HISS gives a Vac(Ga)-Zn(Ga) pair in InGaZnO4 (IGZO) (P2/m) (cation-ordered cell, M = 3 μB at charge +1, M = 2 μB at charge 0, metastable structure in charge state +1) (remark: the same atoms are lower as another defect; from an extrapolated curve; such values missed their lab check) a relaxation energy (charge +1, from the geometry of charge 0) of 1.10 eV and a Huang Rhys factor (charge +1, from the geometry of charge 0) of 44.
DFT-HSE06 gives Zn on Ga's site next to a vacancy of Ga in wurtzite GaN (P63mc) (net spin 3 μB at charge -1 and 2 μB at charge -2) (remark: the spin is unsure; the pair isn't bound at some charges; such values missed their lab check) a relaxation energy (charge -1, from the geometry of charge -2) of 0.46 eV, a Huang Rhys factor (charge -1, from the geometry of charge -2) of 11, an effective phonon energy (charge -1, along the -1/-2 configuration coordinate) of 33 meV, a relaxation energy (charge -2, from the geometry of charge -1) of 0.55 eV, a Huang Rhys factor (charge -2, from the geometry of charge -1) of 13 and an effective phonon energy (charge -2, along the -1/-2 configuration coordinate) of 36 meV.
HISS predicts that Mo on Zn's site in wurtzite ZnO (P63mc) (net spin 0 μB at charge +4 and 1 μB at charge +3) (remark: an unsure charge correction; such values missed their lab check) has a relaxation energy (charge +4, from the geometry of charge +3) of 1.17 eV, a Huang Rhys factor (charge +4, from the geometry of charge +3) of 39, an effective phonon energy (charge +4, along the +4/+3 configuration coordinate) of 27 meV, a relaxation energy (charge +3, from the geometry of charge +4) of 1.29 eV, a Huang Rhys factor (charge +3, from the geometry of charge +4) of 43 and an effective phonon energy (charge +3, along the +4/+3 configuration coordinate) of 27 meV.
HISS predicts that the complex formed by substitutional vanadium on the Si site and substitutional Sc on the Si site in 4H-silicon carbide (P63mc) (kk configuration on Si sites, total magnetic moment 1 μ_B for q = -1 and 2 μ_B for q = -2) (remark: the pair isn't bound at some charges; such values missed their lab check) has a relaxation energy (charge -1, from the geometry of charge -2) of 0.48 eV, a Huang Rhys factor (charge -1, from the geometry of charge -2) of 5.7, an effective phonon energy (charge -1, along the -1/-2 configuration coordinate) of 78 meV, a relaxation energy (charge -2, from the geometry of charge -1) of 0.47 eV, a Huang Rhys factor (charge -2, from the geometry of charge -1) of 5.9 and an effective phonon energy (charge -2, along the -1/-2 configuration coordinate) of 74 meV.
DFT-r2SCAN predicts that an As(O) center in α-alumina (net magnetization 0 μB (q = +1), 1 μB (q = 0)) (remark: a lower electronic state was found; such values missed their lab check) has a relaxation energy (charge +1, from the geometry of charge 0) of 1.47 eV and a relaxation energy (charge 0, from the geometry of charge +1) of 2.47 eV.
DFT-r2SCAN predicts that a H(i)-W(Hf) pair in HfZrO4 (HZO) (Pc) (spin magnetic moments of 1 and 2 μB in charge states +2 and +1, respectively, metastable in charge state +1) (remark: the pair isn't bound at some charges; such values missed their lab check) has a relaxation energy (charge +2, from the geometry of charge +1) of 0.85 eV, a Huang Rhys factor (charge +2, from the geometry of charge +1) of 16, an effective phonon energy (charge +2, along the +2/+1 configuration coordinate) of 46 meV, a relaxation energy (charge +1, from the geometry of charge +2) of 0.84 eV, a Huang Rhys factor (charge +1, from the geometry of charge +2) of 16 and an effective phonon energy (charge +1, along the +2/+1 configuration coordinate) of 45 meV.
DFT-HSE06 gives a Pd(Ti) center in rutile (titanium dioxide) (net magnetization 1 μB (q = -1), 2 μB (q = -2)) (remark: a lower electronic state was found; depends on the cell's size; such values missed their lab check) a relaxation energy (charge -1, from the geometry of charge -2) of 1.16 eV, a Huang Rhys factor (charge -1, from the geometry of charge -2) of 25, an effective phonon energy (charge -1, along the -1/-2 configuration coordinate) of 41 meV, a relaxation energy (charge -2, from the geometry of charge -1) of 1.17 eV, a Huang Rhys factor (charge -2, from the geometry of charge -1) of 26 and an effective phonon energy (charge -2, along the -1/-2 configuration coordinate) of 39 meV.
DFT-HSE06 predicts that a N(i)-Ti(Hf) pair in monoclinic hafnium oxide (P21/c) (net magnetization 1 μB (q = 0), 0 μB (q = -1)) (remark: one charge is never the lowest (negative U); such values missed their lab check) has a relaxation energy (charge 0, from the geometry of charge -1) of 1.48 eV, a Huang Rhys factor (charge 0, from the geometry of charge -1) of 45, an effective phonon energy (charge 0, along the 0/-1 configuration coordinate) of 29 meV, a relaxation energy (charge -1, from the geometry of charge 0) of 1.56 eV, a Huang Rhys factor (charge -1, from the geometry of charge 0) of 40 and an effective phonon energy (charge -1, along the 0/-1 configuration coordinate) of 35 meV.
DFT-HSE06 gives a Vac(As)-C(As) pair in ZB gallium arsenide (net magnetization 1 μB (q = -1), 0 μB (q = -2)) (remark: one charge is never the lowest (negative U); the pair isn't bound at some charges; such values missed their lab check) a relaxation energy (charge -1, from the geometry of charge -2) of 0.68 eV and a relaxation energy (charge -2, from the geometry of charge -1) of 0.44 eV.
DFT-r2SCAN gives a Se(Si)-S(Si) pair in diamond cubic silicon (net magnetization 0 μB (q = +2), 1 μB (q = +1)) (remark: such values missed their lab check) a relaxation energy (charge +2, from the geometry of charge +1) of 0.02 eV, a Huang Rhys factor (charge +2, from the geometry of charge +1) of 0.85, an effective phonon energy (charge +2, along the +2/+1 configuration coordinate) of 24 meV, a relaxation energy (charge +1, from the geometry of charge +2) of 0.02 eV, a Huang Rhys factor (charge +1, from the geometry of charge +2) of 0.83 and an effective phonon energy (charge +1, along the +2/+1 configuration coordinate) of 23 meV.
DFT-HSE06 gives a Na(i)-Ge(Si) pair in α-quartz silica (spin magnetic moments of 0 and 1 μB in charge states +1 and 0, respectively, metastable in charge state 0) (remark: one charge is never the lowest (negative U); from an extrapolated curve; such values missed their lab check) a relaxation energy (charge 0, from the geometry of charge +1) of 2.49 eV and a Huang Rhys factor (charge 0, from the geometry of charge +1) of 76.
DFT-r2SCAN gives an Os(Ga) center in β-gallium oxide (Ga site type: 6 × O at mean 2.00 Å, spin polarization 3 μB at q = +2 and 2 μB at q = +1) (remark: such values missed their lab check) a relaxation energy (charge +2, from the geometry of charge +1) of 0.80 eV, a Huang Rhys factor (charge +2, from the geometry of charge +1) of 15, an effective phonon energy (charge +2, along the +2/+1 configuration coordinate) of 44 meV, a relaxation energy (charge +1, from the geometry of charge +2) of 0.82 eV, a Huang Rhys factor (charge +1, from the geometry of charge +2) of 15 and an effective phonon energy (charge +1, along the +2/+1 configuration coordinate) of 45 meV.
DFT-r2SCAN gives a Sb(N) center in 2H-aluminum nitride (net magnetization 0 μB (q = 0), 1 μB (q = -1)) (remark: one charge would lose its carrier to a band; such values missed their lab check) a relaxation energy (charge 0, from the geometry of charge -1) of 1.30 eV, a Huang Rhys factor (charge 0, from the geometry of charge -1) of 29, an effective phonon energy (charge 0, along the 0/-1 configuration coordinate) of 41 meV, an effective phonon energy (charge -1, along the 0/-1 configuration coordinate) of 42 meV and an emission width at 0 K (hole capture at charge -1) of 0.61 eV.